DFT results

MgNi<sub>8</sub>Sc<sub>3</sub> (space group R3m) was studied in DFT-r2SCAN, where its absorption cross section per unit volume of a small sphere in water from 400 to 700 nm equals 18 μm²/μm³ and its absorption cross section per unit volume of a small sphere in water from 700 to 1350 nm equals 3.8 μm²/μm³.
Within DFT-r2SCAN, Ni<sub>3</sub>Si<sub>2</sub>Zn (space group P6/mmm) is found to have an absorption cross section per unit volume of a small sphere in water from 400 to 700 nm of 21 μm²/μm³ and an absorption cross section per unit volume of a small sphere in water from 700 to 1350 nm of 4.0 μm²/μm³.
Within DFT-r2SCAN, FeRh2Pt (space group P4/mmm) is found to have an absorption cross section per unit volume of a small sphere in water from 400 to 700 nm of 8.3 μm²/μm³ and an absorption cross section per unit volume of a small sphere in water from 700 to 1350 nm of 2.5 μm²/μm³.
Within DFT-r2SCAN, CuIn<sub>4</sub> (space group I4/mmm) is found to have an absorption cross section per unit volume of a small sphere in water from 400 to 700 nm of 6.5 μm²/μm³ and an absorption cross section per unit volume of a small sphere in water from 700 to 1350 nm of 2.0 μm²/μm³.
CaLaP<sub>2</sub>Pd<sub>2</sub> (space group P-3m1) was studied in DFT-r2SCAN, where its absorption cross section per unit volume of a small sphere in water from 400 to 700 nm equals 17 μm²/μm³ and its absorption cross section per unit volume of a small sphere in water from 700 to 1350 nm equals 9.0 μm²/μm³.
Within DFT-r2SCAN, Au<sub>2</sub>PtY (space group I-4m2) is found to have an absorption cross section per unit volume of a small sphere in water from 400 to 700 nm of 13 μm²/μm³ and an absorption cross section per unit volume of a small sphere in water from 700 to 1350 nm of 5.2 μm²/μm³.
Pd<sub>4</sub>Ti (space group I4/m) was studied in DFT-r2SCAN, where its absorption cross section per unit volume of a small sphere in water from 400 to 700 nm equals 7.8 μm²/μm³ and its absorption cross section per unit volume of a small sphere in water from 700 to 1350 nm equals 3.2 μm²/μm³.
La<sub>2</sub>SnZn (space group Fm-3m) was studied in DFT-r2SCAN, where its absorption cross section per unit volume of a small sphere in water from 400 to 700 nm equals 16 μm²/μm³ and its absorption cross section per unit volume of a small sphere in water from 700 to 1350 nm equals 5.6 μm²/μm³.